Calculations on a Zn atom (bonded to 4 O; 3.30 Å from the defect) at interstitial H (charge +1; as a hydroxyl; nearest metals Ga at 2.5 Å, Zn at 2.7 Å, In at 2.9 Å, Ga at 3.0 Å and In at 3.0 Å) in low-density a-InGaZnO4 model with ρ = 5.24 g·cm⁻³ with HSE06 on r2SCAN geometries (remark: such values missed their lab check; a learned potential made the glass) yield a ⁶⁷Zn quadrupolar coupling constant C_Q of -25.7 MHz.